cyclo[CH₂CH₂CHCHCH]/CoSi₂(111) adsorption system (Si-terminated surface); rev-vdW-DF2 (remark: this method missed its lab check); formation energy (reference species: CH₄(g), H₂(g)): 4.43 eV
SiH₂OC(CH₃)(CHC(CH₃)(O)) on the (0001) surface of ruthenium; RPBE//rev-vdW-DF2 (remark: the same calculation in rev-vdW-DF2 missed its lab check); formation energy (gas-phase reference states: CH₄, H₂O, SiH₄, H₂): 4.77 eV